TM predicts that the (11-20) HfN4Ti2Zr surface (R-3m, rhombohedral) (7.8 Å thick film) has a density of states within about 0.2 eV of the Fermi energy of 0.513 states/eV per atom.
r2SCAN predicts that CaGaSiZn2 (I-4m2, tetragonal) has a density of states within about 0.2 eV of the Fermi energy of 0.204 states/eV per atom.
AM05 predicts that HfSi2TaW2 (Fmm2, orthorhombic) has a density of states within about 0.2 eV of the Fermi energy of 0.723 states/eV per atom.
mBEEF predicts that NbSe4 (P4/mcc, tetragonal) has a density of states within about 0.2 eV of the Fermi energy of 0.239 states/eV per atom.
HISS predicts that the (010) surface of FePdSb4 (P21/c) (12.7 Å film) (remark: doubtful: the cells may differ in a second way, such as a distortion that only some of them made, so their differences needn't come from the stated change) has a density of states within about 0.2 eV of the Fermi energy of 0.179 states/eV per atom.
PBEsol predicts that the (010) La2LiO6Re surface (P2_1/c, monoclinic) (11.3 Å thick film) has a density of states within about 0.2 eV of the Fermi energy of 0.322 states/eV per atom and a spin polarization near the Fermi level of 95.06 %.
LDA gives the (001) Bi5Se8 surface (F-43m, cubic) (6.0 Å thick film) a density of states within about 0.2 eV of the Fermi energy of 0.417 states/eV per atom.
AM05 gives the (11-20) Al2BaZn surface (R-3m, rhombohedral) (8.6 Å thick film) a density of states within about 0.2 eV of the Fermi energy of 0.622 states/eV per atom.
r2SCAN predicts that Ba3Au2Ge4 (C2/m) has a density of states within about 0.2 eV of the Fermi energy of 0.532 states/eV per atom.
HSE06 predicts that the (10-10) surface of Zn2Al7 (P-31m) (12.7 Å film) has a density of states within about 0.2 eV of the Fermi energy of 0.358 states/eV per atom.
r2SCAN+SOC gives the (11-20) Au3Ba2 surface (R-3m, rhombohedral) (11.9 Å thick film) a density of states within about 0.2 eV of the Fermi energy of 0.510 states/eV per atom.
MS-B86bl gives the (100) Ag3GaSr surface (I4mm, tetragonal) (7.0 Å thick film) a density of states within about 0.2 eV of the Fermi energy of 0.540 states/eV per atom.